Cu8Ag (I4/mmm, no. 139) (+2.4% biaxial strain in the (001) plane) was studied in r²SCAN, where its ε⊥ (normal to the (001) plane) equals -3.915 %.
L10 PtV (-2% biaxial strain in the (001) plane) was studied in r²SCAN, where its ε⊥ (normal to the (001) plane) equals 1.415 %.
Within r²SCAN, scheelite VScO4 (-0.75% biaxial strain in the (001) plane) is found to have an ε⊥ (normal to the (001) plane) of 0.725 %.
Within HSE06, NiMgO2 (I4_1/amd, no. 141) (-1% biaxial strain in the (001) plane) (remark: not the ground state) is found to have an ε⊥ (normal to the (001) plane) of 0.653 %.